First-principles data

Compound & Symmetry & System & Theory & Remark & Result \\
\hline
SiBr₂ on tetragonal MoSi₂(112) with Si termination & - & - & RPBE//rev-vdW-DF2 & the same calculation in rev-vdW-DF2 missed its lab check on binding energies & ΔG_ads (harmonic approximation, 200 °C, 10 Pa) -0.06 eV; ΔG_ads (harmonic approximation, 300 °C, 10 Pa) 0.21 eV; ΔG_ads (harmonic approximation, 400 °C, 10 Pa) 0.47 eV \\
cubic aluminum antimonide (AlSb) & No. 216 & Si substituting for Sb at an intrinsic stacking fault (ISF) on (111), -1 charge state, referenced to the corresponding bulk site on the energetically favored side of the polar fault & HSE06 on r2SCAN geometries (VASP) & not checked against measurements; uncertain by about 0.005 eV from the potential step across the fault & segregation energy E_seg (negative if favourable) in locally hexagonal stacking, 0.5 Å from the fault centre on the anion-face side 0.030 eV; segregation energy in a hexagonally stacked layer 3.1 Å from the fault centre towards the cation face 0.024 eV; relative energy of the site in a cubic-stacked layer 4.0 Å from the fault centre towards the anion-terminated face 0.007 eV \\
aqueous oxidation of the Ge-Si bond of GeH-Si at a corner of a ten-atom cage cut from silicon and capped with H, as on a (111) face, with Si elsewhere (a cluster model of SiGe) by HO2⁻ & - & stepwise oxidative pathway, 1 M etchant, 3 added explicit waters & LC-ωPBE-D3(BJ)/SMD//B3LYP-D4 & this method missed its lab check & G_rel of the reactant complex (RC) at 25 °C, with the infinitely separated reactants set to zero 30.0 kJ mol⁻¹; relative Gibbs energy of TS1 (Si-O formation, 25 °C, separated reactants taken as zero) 46.8 kJ mol⁻¹; Gibbs energy change on forming the intermediate (bond not yet broken) from the isolated reactants at 25 °C 27.7 kJ mol⁻¹; Gibbs energy of the second transition state relative to the separated reactants (Ge-O forms, Ge-Si breaks and O-O breaks, 25 °C) 79.7 kJ/mol; relative Gibbs energy of the post-reaction complex (25 °C, separated reactants as zero) -373.4 kJ mol⁻¹ \\
the reaction Ru(EtCp)2(g) + 7 N2H4(g) → Ru(s) + 14 HCN(g) + 16 H2(g) & - & - & optB88-vdW//rev-vdW-DF2 & this method missed its lab check, putting depositions too far uphill & ΔE_elec of reaction 16.06 eV; Gibbs reaction energy at 200 °C, all gases at 1 bar each -3.24 eV; Gibbs reaction energy at 300 °C, all gases at 1 bar each -6.34 eV; Gibbs reaction energy at 400 °C, all gases at 1 bar each -9.48 eV \\
a-Si₃N₄ with an areal density of 4.3 per nm² for NH₂ and 4.3 per nm² for NH & - & reaction N-H* + Ru(cymene)(chd) → N-Ru(cymene)(chd·H)* (Ru(cymene)(chd) = (1,3-cyclohexadiene)(p-cymene)ruthenium) at a full inhibitor layer of acetylacetone (enol) (bound by Hacac + NH2* → C5H7O2* + NH3; 3.4 per nm²), supercell area 1.16 nm², p_gas = 10 Pa & transition-state theory on optB88-vdW//r2SCAN+rVV10 & not checked against measurements; from a constrained structure, not a true saddle; its edge-sharing tetrahedra may be unusually reactive; one patch of a glass that a learned potential made; the final products' energy is unknown; the slab has a lower form; with estimated vibrations & log10 of the net rate per site in s⁻¹ at 150 °C, for this reaction in the absence of competing ones -59.6; log10 of the net rate per site in s⁻¹ at 250 °C, for this reaction in the absence of competing ones -48.4; log10 of the net rate per site in s⁻¹ at 350 °C, for this reaction in the absence of competing ones -40.7 \\
bare Cu(100) & - & ordered monolayer of the alkyne C10H18 (R-C≡CH → RCC* + ½ H2, R = octyl), 3.94 molecules per nm², 1 per cell & rev-vdW-DF2 & - & number of gauche defects in the chains 0 per cell; number of adsorbate–surface bonds averaged over the molecules 6 per molecule; mean d(C_mol–Cu_surf) 2.13 Å \\
O interstitial in amorphous Ga-Zn-O (Ga:Zn = 5:1) & - & at a site where it rests at charge 0 as a peroxide ion, with O bonded to Ga at 1.87 Å, and O bonded to Ga at 1.87 Å, Ga at 2.11 Å, Fermi level at the conduction band minimum, against ½O2 & HSE06 (relaxed in HSE06) & a learned potential made the glass; not checked against measurements, and a related check on crystals missed; one site in one model; includes a lasting rearrangement of the glass & ΔEf (charge -1) -0.20 eV; ΔEf (charge -2) -2.48 eV \\
Si & - & O-O pair (Oᵢ–Oᵢ), charge 0, atom: O with 2 Si at 1.62 to 1.65 Å, part of the defect & HSE06 ΔSCF on r2SCAN geometries & such values missed their lab check; one k-point can split like atoms by about 0.3 eV & O 1s core-level shift with respect to the oxygen interstitial in the 0 charge state 0.04 eV \\
the gas-phase dissociation AlH2(OEt)⁺ → AlH2⁺ + OEt & - & - & ωB97M-V//ωB97X-D3(BJ) & not checked against measurements; a structure keeps a stray imaginary mode & dissociation energy D_0 2.34 eV \\
NO2 adsorbed on α-cristobalite SiO2(101) with 4.9 single silanols per nm² & - & coverage 0.61 per nm², intact & ωB97M-V//r2SCAN+rVV10 & the same calculation in r2SCAN+rVV10 missed its lab check & adsorption energy (negative if bound) -0.26 eV \\
orthorhombic Pca2_1 Hf₀.₅Zr₀.₅O₂ with La and Al on 3.12% and 3.12% of the cation sites and compensating V_O on 1.56% of the O sites & - & stress-free, one Hf₁₅Zr₁₅LaAlO₆₃ SQS, monodomain, 1 = long axis, 3 = polarization direction with fluorite as the nonpolar reference & r2SCAN+rVV10 & not checked against measurements & e33 piezoelectric coefficient -1.68 C m⁻²; e31 piezoelectric coefficient -1.39 C m⁻²; e32 piezoelectric coefficient -1.73 C m⁻²; e15 piezoelectric coefficient -0.20 C m⁻²; e24 piezoelectric coefficient 0.54 C m⁻² \\
hydroxyl-terminated α-Al₂O₃(0001) (15.3 μ-OH/nm²) & - & band of the umbrella of CH3 bonded to C (2 modes per cell) at the reacting site after the step O-H* + Hf(MeCp)2Me(OMe) → O-Hf(MeCp)2(OMe)* + CH4, 1.4 nm² surface cell & rev-vdW-DF2 & not checked against measurements; the product may have lower forms & out-of-plane IR intensity per cell 0.1 km/mol \\